Crystal	System	Functional	Energy of substitution [eV]
B20 cobalt monosilicide	Nb(Co), 1 in 16	SevenNet-l3i5 (machine-learned potential)	1.53